Simulation summary

According to harmonic transition-state theory on rev-vdW-DF2, HCOOH* → HCO* + OH* on CH2CHCH2-precovered Mo(110) (2.7 CH2CHCH2/nm²) (1.12 nm² cell) (remark: this method missed its lab check on clean surfaces' barriers; may be too fast, as any rise to the separated fragments isn't counted) has a log10 of the backward rate constant in s⁻¹ (300 °C, per site at unit coverages) of -2.9.
According to harmonic transition-state theory on rev-vdW-DF2, the reaction SiHCl* → SiCl* + H* on Si-terminated tetragonal MoSi2(112) (remark: this method missed its lab check on barriers; the surface itself rearranges; the barrier may be too low, as DFT didn't follow the whole path) has a log10 of the backward rate constant in s⁻¹ (300 °C, per site at unit coverages) of 6.5.